an adlayer of dmap on Al/Cu-terminated θ-CuAl2(101), 1.41 nm² cell, dmap: 1-dimethylamino-2-propoxide by RPBE//rev-vdW-DF2 (remark: not checked against measurements) → average formation energy per adsorbate at a coverage of 0.7 nm⁻², relative to gas-phase CH₄, H₂O, NH₃ and H₂ 4.88 eV, average formation energy per adsorbate at a coverage of 1.4 nm⁻², relative to gas-phase CH₄, H₂O, NH₃ and H₂ 5.28 eV, average formation energy per adsorbate at a coverage of 2.1 nm⁻², relative to gas-phase CH₄, H₂O, NH₃ and H₂ 5.33 eV, average formation energy per adsorbate at a coverage of 4.3 nm⁻², relative to gas-phase CH₄, H₂O, NH₃ and H₂ 5.84 eV